Calculated properties

PbLi₂O₂ [P-3m1, #164] | PBE | m*_DOS,h 2.291 mₑ | vertical energy spacing from the valence band edge to the next band below 1.07 eV
Be2AlAsSe2 [Pmn21] | r²SCAN+rVV10 | m*_DOS,h 1.12 mₑ | vertical energy spacing from the valence band edge to the next band below 1.01 eV | closest approach in energy of the top valence band to the next lower band around the VBM 0.60 eV
LiCuThI6 [R3] | r²SCAN+rVV10 | m*_DOS,h 5.22 mₑ | vertical energy spacing from the valence band edge to the next band below 0.01 eV | closest approach in energy of the top valence band to the next lower band around the VBM 0.00 eV | average in-plane hole effective mass 1.51 mₑ
ZrCuKS₃ [Cmcm, #63] | PBE | m*_DOS,h 1.334 mₑ | vertical energy spacing from the valence band edge to the next band below 0.32 eV
ScTl₃Cl₆ [Fm-3m, #225] | r2SCAN | m*_DOS,h 1.737 mₑ | vertical energy spacing from the valence band edge to the next band below 1.24 eV | electron–hole mass asymmetry (larger mean mass divided by smaller) 1.47 | mean effective mass m* of the heavier charge carrier 1.09 mₑ
HgCuSI [Pna2₁, #33] | r2SCAN | m*_DOS,h 1.863 mₑ | vertical energy spacing from the valence band edge to the next band below 0.07 eV
LaPbKSe₃ [Cmcm, #63] | r2SCAN | m*_DOS,h 1.46 mₑ | vertical energy spacing from the valence band edge to the next band below 0.00 eV | closest approach in energy of the top valence band to the next lower band around the VBM 0.00 eV | splitting between the spin-up and spin-down valence band maxima 0.00 eV
Mg₂AsI [P6₃mc, #186] | r2SCAN | m*_DOS,h 3.159 mₑ | vertical energy spacing from the valence band edge to the next band below 0.00 eV
SnRb₂Te₅ [I4/mcm, #140] | PBE | m*_DOS,h 5.393 mₑ | vertical energy spacing from the valence band edge to the next band below 0.06 eV
Mg₅CaSbAs₃ [P3m1, #156] | r2SCAN | m*_DOS,h 1.84 mₑ | vertical energy spacing from the valence band edge to the next band below 0.00 eV | closest approach in energy of the top valence band to the next lower band around the VBM 0.00 eV | limited electron density-of-states effective mass 1.57 mₑ
Sn₄CuNaTe₅ [I-4, #82] | r2SCAN | m*_DOS,h 0.586 mₑ | vertical energy spacing from the valence band edge to the next band below 0.70 eV | electron Fermi surface complexity factor 10.4